Computed values

bixbyite In2O3 (space group Ia-3, No. 206), Tc substituting for In (TcIn), charge +2, spin 1, on the In site with 6 O at a mean 2.19 Å, about C2 symmetry, nucleus: In with 6 O at 2.10 to 2.37 Å, 3.41 Å from the atom with the most spin, mean of 2 alike by HSE06 (remark: the isotropic part lacks core polarization) → isotropic ¹¹⁵In hyperfine coupling a 40.1 MHz, axial ¹¹⁵In hyperfine coupling b (A∥ = a + 2b) 1.48 MHz